Computed values

Compound & Case & Theory & Remark & C_Q (e²qQ/h) of ⁷¹Ga [MHz] \\
\hline
amorphous InGaZnO4 of low density (5.53 g/cm³) & Ga atom (bonded to 4 O; 3.58 Å from the defect) at an O vacancy holding one H (charge +1; as H on metal; the missing O was bonded to 1 Ga and 3 Zn; nearest metals Ga at 1.9 Å, Zn at 2.1 Å, Zn at 2.7 Å, Zn at 3.3 Å and Zn at 3.4 Å) & LAK on r²SCAN geometries & such values missed their lab check; a learned potential made the glass & 12.1 \\